Calculated properties

r²SCAN and HSE06 predicts that AgMgP2O7 (C2) (remark: signs depend on the cell's orientation) has a piezoelectric stress coefficient (e14) of -0.62 C/m², a piezoelectric stress coefficient (e16) of -0.04 C/m², a piezoelectric stress coefficient (e21) of -0.09 C/m², a piezoelectric stress coefficient (e22) of -0.01 C/m², a piezoelectric stress coefficient (e23) of 0.15 C/m² and a piezoelectric stress coefficient (e25) of 0.12 C/m².
DFT-r2SCAN gives rhombohedral MgHfO₃ (#161) a mean phonon frequency (Mg) of 325 cm-1, a mean phonon frequency (Hf) of 163 cm-1 and a mean phonon frequency (O) of 450 cm-1.
DFT-r2SCAN predicts that hexagonal Sc₂InN (#194) has a resistivity at 300 K (a) of 16 μΩ cm and a resistivity at 300 K (c) of 79 μΩ cm.
DFT-r2SCAN gives NdTeF (P4/nmm) a highest phonon frequency of 365 cm-1, a highest longitudinal phonon frequency at gamma of 364 cm-1, a mean phonon frequency of 148 cm-1, a Debye temperature of the mean phonon frequency of 284 K, a widest phonon gap of 0 cm-1 and a zero point energy of 27.6 meV/atom.